Simulation summary

| formula | system | theory | remark | result |
|---|---|---|---|---|
| gaseous GeF2I2 | name: difluorodiiodogermane | ωB97M-V//ωB97X-D3(BJ) | - | iodine 5p content of the orbital vacated by vertical electron removal 99 %; RMS radius of the orbital vacated by vertical ionization 2.5 Å |
| gaseous SiHClBrI | name: bromochloroiodosilane | ωB97M-V//ωB97X-D3(BJ) | - | iodine 5p content of the orbital vacated by vertical electron removal 85 %; bromine 4p content of the orbital vacated by vertical electron removal 11 %; RMS radius of the orbital vacated by vertical ionization 1.9 Å |
| gaseous CFCl2I | name: dichlorofluoroiodomethane | ωB97M-V//ωB97X-D3(BJ) | - | iodine 5p content of the orbital vacated by vertical electron removal 89 %; chlorine 3p content of the orbital vacated by vertical electron removal 10 %; RMS radius of the orbital vacated by vertical ionization 1.7 Å |
| gaseous GaClI2 | name: chlorodiiodogallium | ωB97M-V//ωB97X-D3(BJ) | - | iodine 5p content of the orbital vacated by vertical electron removal 98 %; RMS radius of the orbital vacated by vertical ionization 2.1 Å |
| gaseous IF4 | name: iodine tetrafluoride | ωB97M-V//ωB97X-D3(BJ) | - | iodine 5p content of the orbital vacated by vertical electron removal 46 %; fluorine 2p content of the orbital vacated by vertical electron removal 45 %; iodine 5s content of the orbital vacated by vertical electron removal 7 %; RMS radius of the orbital vacated by vertical ionization 1.6 Å |
| gaseous CrI2 | name: chromium diiodide | ωB97M-V//ωB97X-D3(BJ) | spin-contaminated | iodine 5p content of the orbital vacated by vertical electron removal 70 %; chromium 3d content of the orbital vacated by vertical electron removal 28 %; RMS radius of the orbital vacated by vertical ionization 2.3 Å |
| gaseous RhI3 | name: rhodium triiodide | ωB97M-V//ωB97X-D3(BJ) | a ground state's spin is unsure | iodine 5p content of the orbital vacated by vertical electron removal 53 %; rhodium 4d content of the orbital vacated by vertical electron removal 46 %; RMS radius of the orbital vacated by vertical ionization 2.0 Å |
| gaseous SiBrI3 | name: bromotriiodosilane | ωB97M-V//ωB97X-D3(BJ) | - | iodine 5p content of the orbital vacated by vertical electron removal 100 %; RMS radius of the orbital vacated by vertical ionization 2.7 Å |
| gaseous GaH2I | name: dihydridoiodogallium | ωB97M-V//ωB97X-D3(BJ) | - | iodine 5p content of the orbital vacated by vertical electron removal 91 %; hydrogen 1s content of the orbital vacated by vertical electron removal 9 %; RMS radius of the orbital vacated by vertical ionization 1.7 Å |
| gaseous MnI3 | name: manganese triiodide | ωB97M-V//ωB97X-D3(BJ) | spin-contaminated; lacks the spin-orbit correction | iodine 5p content of the orbital vacated by vertical electron removal 93 %; manganese 3d content of the orbital vacated by vertical electron removal 6 %; RMS radius of the orbital vacated by vertical ionization 2.3 Å |
| gaseous CBrI3 | name: bromotriiodomethane | ωB97M-V//ωB97X-D3(BJ) | - | iodine 5p content of the orbital vacated by vertical electron removal 100 %; RMS radius of the orbital vacated by vertical ionization 2.5 Å |
| gaseous SnMeI3 | name: triiodo(methyl)tin | ωB97M-V//ωB97X-D3(BJ) | - | iodine 5p content of the orbital vacated by vertical electron removal 99 %; RMS radius of the orbital vacated by vertical ionization 2.3 Å |
| gaseous SnBr3I | name: tribromoiodotin | ωB97M-V//ωB97X-D3(BJ) | - | iodine 5p content of the orbital vacated by vertical electron removal 91 %; bromine 4p content of the orbital vacated by vertical electron removal 8 %; RMS radius of the orbital vacated by vertical ionization 1.8 Å |
| gaseous PdI2 | name: palladium diiodide | ωB97M-V//ωB97X-D3(BJ) | - | iodine 5p content of the orbital vacated by vertical electron removal 81 %; palladium 4d content of the orbital vacated by vertical electron removal 18 %; RMS radius of the orbital vacated by vertical ionization 1.9 Å |
| gaseous MnI(CO)4 | name: tetracarbonyliodomanganese | ωB97M-V//ωB97X-D3(BJ) | - | iodine 5p content of the orbital vacated by vertical electron removal 56 %; manganese 3d content of the orbital vacated by vertical electron removal 36 %; RMS radius of the orbital vacated by vertical ionization 1.9 Å |
| gaseous CHFBrI | name: bromofluoroiodomethane | ωB97M-V//ωB97X-D3(BJ) | - | iodine 5p content of the orbital vacated by vertical electron removal 84 %; bromine 4p content of the orbital vacated by vertical electron removal 15 %; RMS radius of the orbital vacated by vertical ionization 1.9 Å |